Calculated properties

With r2SCAN+rVV10, we obtain for F-43m AlP(100) on C2/m AlNbO4(001) a W$_{sep}$ of 0.88 J/m^2, a shortest nearest-neighbour distance across the interface of 1.83 Å and an interfacial dipole of 1.85 eV.
With r2SCAN+rVV10, we obtain for the W$_2$C(101)/Os(0001) interface a W$_{sep}$ of 4.68 J/m^2, a metal–substrate work of adhesion W$_a$ (not exceeding 2σ_metal) of 4.68 J/m^2, a Young's contact angle of 73 degrees and an interface spacing of 2.07 Å.